Calculations on (dimethylamino)trimethylsilane adsorbed on bare Pt(111) (1.07 nm² cell) with r2SCAN+rVV10 (remark: its electronic state is in doubt) yield a nearest-neighbour distance from the molecule's N to surface Pt of 2.24 Å, a relative lengthening of the molecule's most elongated Si-N bond upon adsorption of 7 % and a Q_Bader(adsorbate) of 0.26 e.